At the rev-vdW-DF2 level, SiH$_2$SiH$_2$(ad) → 2 SiH$_2$(ad) on Si-terminated Mo$_3$Si(110), precovered with 5.9 O per nm² (lateral cell area: 1.35 nm²) (remark: the saddle has no imaginary mode on a rigid slab; the layer rearranges into a higher form than its reference, and a lower one may exist) shows a r‡(Si–Si), breaking bond of 3.40 angstrom, a net Bader charge of the adsorbate at the transition state of -0.15 e and a ΔE$_{ZPE}$‡ for the forward reaction of -0.01 eV.